DFT results

We ran LAK on r2SCAN geometries on an O atom (bonded to 1 In, 1 Ga and 2 Zn; 2.61 Å from the defect) at an O vacancy (charge +2; the missing O was bonded to 1 In and 2 Ga; nearest metals In at 2.3 Å, Ga at 2.5 Å, Zn at 2.9 Å, Ga at 3.1 Å and Ga at 3.5 Å) in amorphous InGaZnO4 of low density (5.53 g/cm³) (remark: such values missed their lab check; a learned potential made the glass) and found that its C_Q(¹⁷O) is 1.70 MHz.